hydrogen-passivated germanium (001) surface with 2×1 periodicity, reaction GeH3SiH3(g) + H* → GeH3* + SiH4(g) (exchange with a surface group; the two bonds swap partners) at a surface Sn atom next to Ge, surface supercell of 2.56 nm²
functional: RPBE//r2SCAN+rVV10
remark: not checked against measurements
adsorption energy before reaction (negative if bound): 0.34 eV
reaction energy (from the separated reactants to the separated products, at the best site found): -0.40 eV